Calculated properties

Ge2 In1 Li1 Sr2 (Pnma) by r2SCAN+rVV10 -> shear modulus 36 GPa, Young's modulus 85 GPa
As1 Nb7 O32 Si8 (Fmm2) by r2SCAN meta-GGA -> shear modulus 88 GPa, Young's modulus 230 GPa
PbFCl-type LaSeF (P4/nmm) by r2SCAN meta-GGA -> shear modulus 41 GPa, Young's modulus 107 GPa
chalcopyrite cadmium silicon diarsenide by r2SCAN+D4 -> shear modulus 35 GPa, Young's modulus 90 GPa